Computed values

rev-vdW-DF2 gives RuO(Me-amd) adsorbed on Ru(0001) (Me-amd: N,N'-dimethylacetamidinate) a C–C bond length in the adsorbate of 1.51 angstrom and a Ru-O bond length of the adsorbed species of 1.86 angstrom.
rev-vdW-DF2 gives Al/Co-terminated CoAl(110) with adsorbed CH$_{3}$N(CH$_{2}$)CH$_{2}$CH$_{2}$N(CH$_{3}$)CH$_{3}$ a C–C bond length in the adsorbate of 1.53 angstrom.
rev-vdW-DF2 gives Al(C2H5)2Br adsorbed on Al-terminated γ-TiAl(110) (remark: some starts fell apart, so it may be short-lived) a C–C bond length in the adsorbate of 1.53 angstrom.